* MoPt3Cu2 in P4/mmm, (101) surface, 8.0 Å film: EAM (force field) γ_surf 2.43 J/m^2